Computed values

formula, system, theory, remark, result
InGaZnO4 in a low-density amorphous state at 5.53 g/cm³, "O atom (neighbours Zn at 1.96 Å (which has 4 O), Zn at 2.05 Å (4 O), In at 2.19 Å (6 O), In at 2.51 Å (5 O); 3.38 Å from the defect) at an O vacancy (charge +1; the missing O was bonded to 3 In; nearest metals In at 1.9 Å, In at 2.0 Å, In at 2.6 Å, Ga at 2.9 Å and In at 3.1 Å)", LAK on r2SCAN geometries, a learned potential made the glass; this form is never the stable one in HSE06, integrated s spin density within the atom's PAW sphere 0.007 electrons; p component of the local spin magnetization in the PAW sphere 0.074 electrons
dried a-SiO2 substrate with strained Si exposed at the surface and free OH at 1.4 groups/nm², "MoCl5 adsorbed on a full inhibitor layer of aniline (bound by aniline → C6H6N* + H*; 1.4 per nm²), less one molecule per cell,, 1.45 nm² surface unit cell", transition-state theory on HSE06-D3(BJ)//r2SCAN+rVV10, not checked against measurements; one patch of a glass that a learned potential made; the slab has a lower form; with estimated vibrations, activation energy of non-dissociative desorption at 400 °C (Arrhenius) 1.05 eV; log10 k_des (k_des in s⁻¹) for desorption of the intact molecule at 250 °C 7.1; log10 k_des (k_des in s⁻¹) for desorption of the intact molecule at 400 °C 9.4; log10 k_des (k_des in s⁻¹) for desorption of the intact molecule at 550 °C 10.8